Calculated properties

With MACE-MPA-0 (machine-learned potential), we obtain for SnAl$_{2}$GeO$_{6}$ [R3] (under biaxial strain of -1.2% in the (0001) plane) an energy difference ΔE with respect to the unstrained lattice of 3.904 meV per atom and a ⟨σ$_{∥}$⟩ (tension positive) of -4.974 GPa.
With GGA-PBE, we obtain for ScGaAl2O6 [R3] (+4.5% biaxial strain in the (0001) plane) an energy difference ΔE with respect to the unstrained lattice of 50.54 meV per atom and a ⟨σ$_{∥}$⟩ (tension positive) of 17.48 GPa.